| formula | symmetry | system | method | remark | result |
|---|---|---|---|---|---|
| Pr2Pt2In | P4/mbm | (201) surface | r2SCAN | - | surface formation energy 1.0 J/m2 |
| TiV3Ga2C2 | P3m1 | - | r2SCAN | - | incompressibility 181 GPa |
| cubic HfTi2N4 | Fd-3m | - | r2SCAN | - | theoretical direct gap E_g^dir 0.87 eV |
| Ti8SnSi7 | P-1 | - | r2SCAN, at 300 K with vibrations | - | r2SCAN volume at 300 K including vibrational effects 15.58 Å³/atom |
| tetragonal Fe2NiB (130) surface | I-4 | - | r2SCAN | - | WF 4.3 eV |
| orthorhombic W2Si | Fddd | - | r2SCAN | - | width of the hyperbolic energy window 0.00 eV; chroma in the L*a*b* color space 4; lightness L* 77; a* 2; CIELAB b* 3; smallest eigenvalue of the plasma frequency tensor 2.77 eV |
| scheelite-type HfGeO4 | - | - | MPB, on r2SCAN with the gap of HSE06 | - | smallest distance between the centers of two waveguides for 450 nm light 800 nm |
| tetragonal NaLiS | P4/nmm | - | r2SCAN | - | total magnetic moment per atom 0.0 μ_B/atom |
| hexagonal DyCuSn | P6_3mc | - | r2SCAN | - | ratio of the second-largest to the largest principal plasma energy 1; fraction of incident solar radiation absorbed by a flat surface 50 %; visible light transmittance of a film 10 nm thick 17 %; plasmonic quality factor −ε_1/ε_2 at 250 nm 0.39; spectral reflectance at 250 nm 52 %; polarised reflectance contrast ΔR at 250 nm 6 points |
| Pb2SnO4 | P42/mbc | - | HSE06 | - | theoretical direct gap E_g^dir 3.31 eV; theoretical energy gap including spin-orbit interaction 3.09 eV |
| monoclinic Ca2UO5 | C2/c | - | r2SCAN | - | E_f -3.4 eV/atom |
| rhombohedral La5Se4I | R-3m | - | r2SCAN | - | incompressibility 60 GPa |
| triclinic Zn3CrO6 | P-1 | - | r2SCAN+rVV10 | - | total magnetic moment per atom 0.0 μ_B/atom |
| rhombohedral V3MoO6 | R3 | double counting: fixed, bands: r2scan, kelvin: 600, wavelength: 633 | r2SCAN+DMFT at 600 K with no U on the anions and a fixed double counting | as a metal, which may be false | paramagnetic gap from the DMFT optics calculation 0.0 eV |
| YNiIn2 | Cmcm | - | r2SCAN+rVV10 | - | crystallographic density D_x 7.71 g cm⁻³; energy above the convex hull of competing phases -26 meV atom⁻¹; cohesive energy E_c 4.19 eV/atom; electronic density of states at the Fermi level N(E_F) 0.41 per eV per atom |
| cubic Mn24Al5 | I-43m | - | r2SCAN+DMFT at 600 K with a fixed double counting, paramagnetic, with an assumed rate for phonons | - | dc resistivity ρ at T = 600 K (DMFT) 158 μΩ cm |